Simulation summary

V_O with 2 added H near the a-Al2O3/a-InGa3Zn2O8 interface (distance from interface 1 into the amorphous Al2O3: 5.2 Å) was studied in HSE06 (remark: one site in one model; a lower structure may be missing; the passivant doesn't stay bonded at the defect; not checked against measurements), where its binding energy (positive if bound) relative to 2 separate atoms of interstitial H 4.1 Å into the amorphous Al2O3 (Fermi level at the VBM of amorphous InGa3Zn2O8) equals 0.04 eV and its binding energy (positive if bound) relative to 2 separate atoms of interstitial H 4.1 Å into the amorphous Al2O3 (Fermi level at mid-gap of amorphous InGa3Zn2O8) equals 0.04 eV.